{"compound": "KAg3Se2", "space_group": "C2/m", "system": "+0.8% biaxial strain in the (010) plane", "method": "GGA-PBE", "remark": "doubtful", "density of states N(E) averaged over approximately EF ± 0.4 eV [states/eV per atom]": 0.050}
{"compound": "Zr2Al3C4", "space_group": "P63/mmc", "system": "-1% biaxial strain in the (11-20) plane", "method": "GGA-PBE", "density of states N(E) averaged over approximately EF ± 0.4 eV [states/eV per atom]": 0.112, "E_strained − E_unstrained [meV/atom]": 3.184, "avg. in-plane stress (+ = tension) [GPa]": -4.203}
{"compound": "PdCo3GeSi", "space_group": "Pmma", "method": "GGA-PBEsol", "density of states N(E) averaged over approximately EF ± 0.4 eV [states/eV per atom]": 0.958, "spin polarization near the Fermi level [%]": -22.36, "largest local magnetic moment (spin contribution) [Bohr magnetons]": 1.065}
{"compound": "ordered Ta2.5Nb2.5Si3", "space_group": "I-4", "system": "(001) biaxial strain, ε∥ = +2.4%, ε⊥ = 0", "method": "GGA-PBE", "density of states N(E) averaged over approximately EF ± 0.4 eV [states/eV per atom]": 0.421, "E_strained − E_unstrained [meV/atom]": 26.37, "avg. in-plane stress (+ = tension) [GPa]": 10.57}
{"compound": "ordered NiGe0.125Si0.875", "space_group": "Cm", "method": "LDA", "density of states N(E) averaged over approximately EF ± 0.4 eV [states/eV per atom]": 0.280}
{"compound": "NiPtCd2Al8", "space_group": "P2/m", "system": "+1.5% biaxial strain in the (001) plane", "method": "GGA-PBE", "density of states N(E) averaged over approximately EF ± 0.4 eV [states/eV per atom]": 0.312}
{"compound": "CoNi3Si8", "space_group": "Pmmm", "system": "+3.38% shear strain between [001] and [100]", "method": "r²SCAN", "density of states N(E) averaged over approximately EF ± 0.4 eV [states/eV per atom]": 0.152}
{"compound": "Nb3AlC2", "space_group": "P63/mmc", "method": "r²SCAN", "density of states N(E) averaged over approximately EF ± 0.4 eV [states/eV per atom]": 0.268}
{"compound": "GaAl2As3", "space_group": "Cmcm", "method": "GGA-PBE", "density of states N(E) averaged over approximately EF ± 0.4 eV [states/eV per atom]": 0.357}
{"compound": "AuGaTe2", "space_group": "P4/nmm", "method": "GGA-PBE", "density of states N(E) averaged over approximately EF ± 0.4 eV [states/eV per atom]": 0.426}
{"compound": "Ti4V3N7", "space_group": "C2/m", "system": "uniaxial strain ∥ [100]: +2%", "method": "r²SCAN", "density of states N(E) averaged over approximately EF ± 0.4 eV [states/eV per atom]": 0.473, "E_strained − E_unstrained [meV/atom]": 4.685, "stress along the uniaxial loading direction (positive for tension) [GPa]": 8.065}
{"compound": "TaNb5P6", "space_group": "R32", "system": "under 3 GPa", "method": "BLYP", "density of states N(E) averaged over approximately EF ± 0.4 eV [states/eV per atom]": 0.357}